Computed values

* LaBiFe2O6 (R3, No. 146), +2% biaxial strain in the (0001) plane, other dimensions held: PBE mean NN distance 2.063 Å, shortest center-to-vertex distance in the Fe coordination polyhedron 1.949 Å, longest Fe–neighbour distance in the first coordination sphere 2.212 Å
* Nb2W3 (Fmmm, No. 69), +3% biaxial strain in the (001) plane, other dimensions held: PBEsol mean NN distance 2.778 Å, shortest center-to-vertex distance in the W coordination polyhedron 2.722 Å, longest W–neighbour distance in the first coordination sphere 3.286 Å
* Ti2NbW3Al10 (P4mm, No. 99), +3% biaxial strain in the (110) plane, other dimensions held: LDA mean NN distance 2.703 Å, shortest center-to-vertex distance in the Ti coordination polyhedron 2.701 Å, longest Ti–neighbour distance in the first coordination sphere 2.842 Å
* AlGa2SbAs2 (P3m1, No. 156), +3% biaxial strain in the (10-10) plane, other dimensions held: PBEsol mean NN distance 2.531 Å, shortest center-to-vertex distance in the As coordination polyhedron 2.501 Å, longest As–neighbour distance in the first coordination sphere 2.556 Å
* Al2B3N5 (C2, No. 5), +3% biaxial strain in the (001) plane, other dimensions held: PBEsol mean NN distance 1.666 Å, shortest center-to-vertex distance in the Al coordination polyhedron 1.875 Å, longest Al–neighbour distance in the first coordination sphere 1.897 Å
* HfTa2 (Fd-3m, No. 227), on the lattice of HfV2: PBE mean NN distance 2.736 Å, ⟨d_NN⟩ (Ta site, 6-fold coordination) 2.587 Å
* SrPbNb2O6 (P4/mmm, No. 123), +2% uniaxial strain along [001], other dimensions held: PBE mean NN distance 2.211 Å, shortest center-to-vertex distance in the O coordination polyhedron 2.033 Å, longest O–neighbour distance in the first coordination sphere 2.117 Å
* PdHfO3 (R-3, No. 148), +3% uniaxial strain along [0001], other dimensions held: PBE mean NN distance 2.098 Å, shortest center-to-vertex distance in the Hf coordination polyhedron 2.047 Å, longest Hf–neighbour distance in the first coordination sphere 2.197 Å